formula & case & functional & remark & result \\
\hline
process *cyclo-C5H5 → *CHCHCHCHCH on the Ir(100) facet & - & optB88-vdW//rev-vdW-DF2 & the same calculation in rev-vdW-DF2 missed its lab check & activation energy from the adsorbed reactant 0.99 eV \\
the reaction (CH3)2NNH2* → N(CH3)2* + NH2* on Mo(110) precovered with 2.9 (CH3)3CN per nm² & 1.75 nm² cell & r2SCAN+rVV10//rev-vdW-DF2 & the same calculation in rev-vdW-DF2 missed its lab check on clean surfaces' barriers & activation energy from the adsorbed reactant 0.40 eV \\
decomposition of *CH$_3$OH to *CH$_3$ and *OH on PF$_3$-modified Rh(111) (PF$_3$ coverage 3.0 nm⁻²) & 1.01 nm² of surface per periodic cell & optB88-vdW//rev-vdW-DF2 & the same calculation in rev-vdW-DF2 missed its lab check on clean surfaces' barriers & activation energy from the adsorbed reactant 1.82 eV; reverse barrier height, E$_b$,rev, from products at infinite separation on the surface 1.76 eV; energy of the activated complex relative to the reactant in the gas phase 0.96 eV; change in transition-state energy from the clean surface, with both energies relative to the gas -0.17 eV \\
surface step Zr(CH$_3$CH(CH$_2$)CH$_3$)Br$_3$* → ZrBr$_3$* + CH$_3$CH(CH$_2$)CH$_3$* on ZrAl$_3$(110) (D023 structure, Al-terminated) & - & r2SCAN+rVV10//rev-vdW-DF2 & the same calculation in rev-vdW-DF2 missed its lab check & activation energy from the adsorbed reactant 0.54 eV \\
Ru(OH)_ads → Ru_ads + OH_ads step on the Al/Ru-terminated RuAl(110) surface & - & rev-vdW-DF2 & this method missed its lab check & activation energy from the adsorbed reactant 0.55 eV \\
reaction Ru(C2H5)Cp(CO)2* → RuCp(CO)2* + C2H5* on Ru(0001) precovered with 5.0 C2H5 per nm² & 1.59 nm² of surface per periodic cell & RPBE//rev-vdW-DF2 & the layer rearranges into a higher form than its reference, and a lower one may exist; the search may have missed a lower arrangement of the layer; the reactant is unbound in this method, so this means little & activation energy from the adsorbed reactant 0.59 eV \\
reaction Ni(iPr-amd)2* → Ni(CH3CH(CH2)NC(CH3)NCH(CH3)CH3)(iPr-amd)* + H* on Al/Ni-terminated NiAl(110) precovered with 21.9 Ni per nm² & 1.64 nm² cell, iPr-amd: N,N'-diisopropylacetamidinate & optB88-vdW//rev-vdW-DF2 & the same calculation in rev-vdW-DF2 missed its lab check on clean surfaces' barriers; the barrier may be far too high, as the path may not begin at the reactant's lowest pose; the surface itself rearranges; the program warned about an electronic state & activation energy from the adsorbed reactant 1.26 eV; energy of the activated complex relative to the reactant in the gas phase -3.54 eV \\